DFT results

Fe₃Pt₄Ga (001) surface (space group P4/mmm, no. 123) | r²SCAN | work function: 4.18 eV
MgSiO3 (space group Pbcn) | an optimally tuned hybrid (PBE-based) | calculated excess of the least direct gap over the band gap, by the optimally tuned hybrid: 0.00 eV | tuned share of exact exchange at short range: 37.8 % | spread of the Wannier function that it's tuned on: 0.83 Å²
Hg₃Cd₈HfSe₁₂ (space group P1, no. 1) | HSE06 | calculated least direct gap: 1.29 eV
Cu₂NiF₉ (space group P321, no. 150) | r²SCAN (remark: the magnetic order is undecided) | net magnetic moment: 0.00 μB per atom
Mn₃FeSi₄ (space group R3, no. 146) | r²SCAN | density: 5.96 g/cm³ | energy above competing phases: 21 meV/atom | cohesive energy: 4.44 eV/atom | states at Fermi level: 0.29 per eV per atom
NaCHN₄·H₂O (space group Pmma, no. 51) | r2SCAN+rVV10 | bulk modulus: 30 GPa
spinel MnO₂ (110) surface | r²SCAN | surface energy: 1.24 J/m²
ZrSnO₃ (space group I4/m, no. 87) | HSE06 | calculated band gap: 2.51 eV
Sr15ZnCo8Nb8O48 (space group P1), (100) surface, no spin | r2SCAN+U (remark: may be polar) | surface energy: 1.42 J/m²
V2SiO5 (space group P-1) | HSE06 (remark: the magnetic order is undecided) | largest atomic moment: 1.53 μB | magnetisation: 0.00 T | lead of parallel spins over the best other order: -41 meV per magnetic atom
ordered Cd₀.₅Zn₀.₅Te₀.₇₅Se₀.₂₅ (space group C2, no. 5), interstitial lithium (Liᵢ) | r2SCAN+rVV10 (remark: may include the filling of a band) | binding energy of one added Li atom: -0.16 eV | voltage for one added Li atom: -0.16 V
YPd2Al3 (space group P6/mmm), (11-20) surface | r²SCAN | surface energy: 1.58 J/m²